DFT results

compound & system & method & remark & result \\
\hline
amorphous Al2O3 with a surface F density of 7.2 nm⁻² & reaction F* + SiMe3(NMe2) → NMe2* + SiMe3F (SiMe3(NMe2) = (dimethylamino)trimethylsilane), 1.11 nm² cell, gas at 10 Pa & transition-state theory on rev-vdW-DF2//r2SCAN+rVV10 & not checked against measurements; one patch of a glass that a learned potential made; other bonds change too; the slab has a lower form & Arrhenius activation energy for desorption of the gaseous product at 250 °C 0.75 eV; base-10 logarithm of the product desorption rate constant in s⁻¹ at 250 °C 9.4 \\
OH-terminated amorphous SiO2 (4.1 OH nm⁻²) & reaction [C4H10O3P]* + Ru(chd)(CO)3 → [C4H10O3P]Ru(chd)(CO)2* + CO (Ru(chd)(CO)3 = tricarbonyl(1,3-cyclohexadiene)ruthenium) at a full inhibitor layer of butylphosphonic acid (bound by BuPO3H2 + OH* → PC4H10O3* + H2O; 3.4 per nm²), less one molecule per cell,, 1.45 nm² cell, gas at 10 Pa & transition-state theory on HSE06-D3(BJ)//r2SCAN+rVV10 & not checked against measurements; one patch of a glass that a learned potential made; the slab has a lower form; with estimated vibrations & Arrhenius activation energy for desorption of the gaseous product at 250 °C 0.18 eV; base-10 logarithm of the product desorption rate constant in s⁻¹ at 250 °C 11.7 \\
OH-terminated amorphous Ta2O5 (4.7 OH nm⁻²) & reaction O-H* + HfCl4 → O-HfCl3* + HCl at a full inhibitor layer of acetylacetone (enol) (bound by Hacac + OH* → C5H7O2* + H2O; 3.1 per nm²), less one molecule per cell,, 1.27 nm² cell, gas at 10 Pa & transition-state theory on HSE06-D3(BJ)//r2SCAN+rVV10 & not checked against measurements; one patch of a glass that a learned potential made; the slab has a lower form; with estimated vibrations & Arrhenius activation energy for desorption of the gaseous product at 250 °C 0.35 eV; base-10 logarithm of the product desorption rate constant in s⁻¹ at 250 °C 12.1 \\
OH-terminated amorphous HfO2 (6.7 OH nm⁻²) & reaction OH* + pyrrole → NC4H4* + H2O, 1.19 nm² cell, gas at 10 Pa & transition-state theory on optB88-vdW//r2SCAN+rVV10 & not checked against measurements; one patch of a glass that a learned potential made & Arrhenius activation energy for desorption of the gaseous product at 250 °C 0.93 eV; base-10 logarithm of the product desorption rate constant in s⁻¹ at 250 °C 7.3 \\
OH-terminated amorphous InGaZnO4 (6.9 OH nm⁻²) & reaction O-H* + Hf(NMe2)4 → O-Hf(NMe2)3* + HNMe2 (Hf(NMe2)4 = tetrakis(dimethylamido)hafnium), 1.16 nm² cell, gas at 10 Pa & transition-state theory on rev-vdW-DF2//r2SCAN+rVV10 & not checked against measurements; a lower, reacted state exists; one patch of a glass that a learned potential made; the slab has a lower form & Arrhenius activation energy for desorption of the gaseous product at 250 °C 0.67 eV; base-10 logarithm of the product desorption rate constant in s⁻¹ at 250 °C 12.2 \\
bare Ru(0001) & reaction [C5H5N]* + Ru(dmbd)(CO)3 → [C5H5N]Ru(dmbd)(CO)2* + CO (Ru(dmbd)(CO)3 = tricarbonyl(2,3-dimethylbutadiene)ruthenium) at a full inhibitor layer of pyridine (bound by pyridine → pyridine*; 2.5 per nm²), 1.57 nm² cell, gas at 10 Pa & transition-state theory on optB88-vdW//r2SCAN+rVV10 & not checked against measurements; with estimated vibrations & Arrhenius activation energy for desorption of the gaseous product at 250 °C 0.26 eV; base-10 logarithm of the product desorption rate constant in s⁻¹ at 250 °C 12.6 \\
bare (100) face of TiN & reaction [C2H6N]* + Ru(dmbd)(CO)3 → [C2H6N]Ru(dmbd)(CO)2* + CO (Ru(dmbd)(CO)3 = tricarbonyl(2,3-dimethylbutadiene)ruthenium) at a full inhibitor layer of bis(dimethylamino)dimethylsilane (bound by SiMe2(NMe2)2 → SiC4H12N* + C2H6N*; 1.1 per nm²), less one molecule per cell,, 1.78 nm² cell, gas at 10 Pa & transition-state theory on optB88-vdW//r2SCAN+rVV10 & not checked against measurements; with estimated vibrations & Arrhenius activation energy for desorption of the gaseous product at 250 °C 0.30 eV; base-10 logarithm of the product desorption rate constant in s⁻¹ at 250 °C 12.8 \\
Cu (111), bare & reaction [C6H6N]* + SiH2I2 → I* + [C6H6N]SiH2I at a full inhibitor layer of aniline (bound by aniline → C6H6N* + ½ H2; 5.4 per nm²), less one molecule per cell,, 1.48 nm² cell, gas at 10 Pa & transition-state theory on optB88-vdW//r2SCAN+rVV10 & not checked against measurements; with estimated vibrations & Arrhenius activation energy for desorption of the gaseous product at 400 °C 0.67 eV; base-10 logarithm of the product desorption rate constant in s⁻¹ at 400 °C 11.5 \\
amorphous Si3N4 with 4.3 NH2 and 4.3 NH per nm² & reaction N-H* + Hf(OtBu)4 → N-Hf(OtBu)3* + tBuOH (Hf(OtBu)4 = tetrakis(tert-butoxo)hafnium), 2.33 nm² cell, gas at 10 Pa & transition-state theory on optB88-vdW//r2SCAN+rVV10 & not checked against measurements; its edge-sharing tetrahedra may be unusually reactive; one patch of a glass that a learned potential made; the slab has a lower form & Arrhenius activation energy for desorption of the gaseous product at 250 °C 0.65 eV; base-10 logarithm of the product desorption rate constant in s⁻¹ at 250 °C 12.2 \\
OH-terminated amorphous TiO2 (4.1 OH nm⁻²) & reaction O-H* + HfCl4 → O-HfCl3* + HCl at a full inhibitor layer of butanethiol (bound by BuSH + OH* → C4H9S* + H2O; 2.7 per nm²), 1.46 nm² cell, gas at 10 Pa & transition-state theory on ωB97M-V//r2SCAN+rVV10 & not checked against measurements; one patch of a glass that a learned potential made; with estimated vibrations & Arrhenius activation energy for desorption of the gaseous product at 250 °C 0.54 eV; base-10 logarithm of the product desorption rate constant in s⁻¹ at 250 °C 10.6 \\
amorphous WO3 with an OH density of 4.1 nm⁻², as a model of native W oxide & reaction O-H* + Ru(EtCp)2 → O-Ru(EtCp)* + EtCpH (Ru(EtCp)2 = bis(ethylcyclopentadienyl)ruthenium) at a full inhibitor layer of butylphosphonic acid (bound by BuPO3H2 + OH* → PC4H10O3* + H2O; 1.4 per nm²), less one molecule per cell,, 1.46 nm² cell, gas at 10 Pa & transition-state theory on r2SCAN+rVV10 & not checked against measurements; one patch of a glass that a learned potential made; the separated products may be too high; with estimated vibrations & Arrhenius activation energy for desorption of the gaseous product at 250 °C 0.80 eV; log10(A_des / s⁻¹) for the gaseous product at 250 °C 19.6; base-10 logarithm of the product desorption rate constant in s⁻¹ at 250 °C 11.9 \\
W (110), bare & reaction C6H9* + H2 → hexyne + H* at a full inhibitor layer of 3-hexyne (bound by hexyne → C6H9* + ½ H2; 3.4 per nm²), 1.48 nm² cell, gas at 10 Pa & transition-state theory on optB88-vdW//r2SCAN+rVV10 & r2SCAN+rVV10 missed its lab check on layers' densities and losses & Arrhenius activation energy for desorption of the gaseous product at 250 °C 3.59 eV; base-10 logarithm of the product desorption rate constant in s⁻¹ at 250 °C -13.9 \\
Mo (110), bare & reaction C4H11OSi* + H2 → SiMe3(OMe) + H* at a full inhibitor layer of methoxytrimethylsilane (bound by SiMe3(OMe) → SiC4H11O* + ½ H2; 2.6 per nm²), 1.54 nm² cell, gas at 10 Pa & transition-state theory on rev-vdW-DF2//r2SCAN+rVV10 & r2SCAN+rVV10 missed its lab check on layers' densities and losses & Arrhenius activation energy for desorption of the gaseous product at 250 °C 0.67 eV; base-10 logarithm of the product desorption rate constant in s⁻¹ at 250 °C 11.7 \\
w-CoO(0001) with a bridging OH density of 5.7 × 10¹⁴ cm⁻² (Co native oxide model) & reaction C6H6N* + H* → aniline at a full inhibitor layer of aniline (bound by aniline + OH* → C6H6N* + H2O; 3.6 per nm²), 1.40 nm² cell & transition-state theory on rev-vdW-DF2//r2SCAN+rVV10 & r2SCAN+rVV10 missed its lab check on layers' densities and losses; other bonds change too; this method nearly closes the oxide's gap & Arrhenius activation energy for desorption of the gaseous product at 250 °C 0.84 eV; base-10 logarithm of the product desorption rate constant in s⁻¹ at 250 °C 10.1 \\
a-Si2N2O (NH2: 1.7 nm⁻², OH: 3.4 nm⁻², NH: 3.4 nm⁻²) & reaction O-H* + BCl3 → O-BCl2* + HCl, 1.18 nm² cell, gas at 10 Pa & transition-state theory on ωB97M-V//r2SCAN+rVV10 & not checked against measurements; its edge-sharing tetrahedra may be unusually reactive; one patch of a glass that a learned potential made; the adsorbed by-product has given its proton to another atom; the slab has a lower form & Arrhenius activation energy for desorption of the gaseous product at 250 °C 0.51 eV; base-10 logarithm of the product desorption rate constant in s⁻¹ at 250 °C 11.0 \\
model native oxide of Mo: a-MoO3, 4.1 OH nm⁻² & reaction OH* + H2 → H* + H2O, 1.46 nm² cell, gas at 10 Pa & transition-state theory on optB88-vdW//r2SCAN+rVV10 & not checked against measurements; one patch of a glass that a learned potential made; other bonds change too & Arrhenius activation energy for desorption of the gaseous product at 250 °C 0.77 eV; base-10 logarithm of the product desorption rate constant in s⁻¹ at 250 °C 9.5 \\